Crystal	Symmetry	Theory	Remark	Result
RhAs2O6	C2/m, No. 12	HSE06	-	calculated minimum vertical gap between the valence and conduction bands 2.64 eV
CsErCdTe3	Cmcm, No. 63	HSE06	4f levels left out	calculated minimum vertical gap between the valence and conduction bands 2.26 eV; calculated band gap in the presence of spin-orbit coupling 1.95 eV; calculated lowest direct bandgap including spin-orbit interaction 2.01 eV
Ba3TeSe2	Immm, No. 71	HSE06	-	calculated minimum vertical gap between the valence and conduction bands 2.77 eV; calculated band gap in the presence of spin-orbit coupling 2.29 eV; calculated lowest direct bandgap including spin-orbit interaction 2.56 eV
RbPbPaS4	Imma, No. 74	HSE06	-	calculated minimum vertical gap between the valence and conduction bands 2.20 eV; calculated band gap in the presence of spin-orbit coupling 1.78 eV; calculated lowest direct bandgap including spin-orbit interaction 1.97 eV
Au3SbS3	P21/c, No. 14	r2SCAN+rVV10	-	calculated minimum vertical gap between the valence and conduction bands 0.95 eV; calculated band gap in the presence of spin-orbit coupling 0.75 eV
TlPuV2O8	C2/m, No. 12	HSE06	-	calculated minimum vertical gap between the valence and conduction bands 2.61 eV
C3H10NI	P21/m	HSE06	-	calculated minimum vertical gap between the valence and conduction bands 5.78 eV; calculated band gap in the presence of spin-orbit coupling 5.52 eV; calculated lowest direct bandgap including spin-orbit interaction 5.52 eV
NaEuVO4	Cmcm, No. 63	HSE06	-	calculated minimum vertical gap between the valence and conduction bands 1.11 eV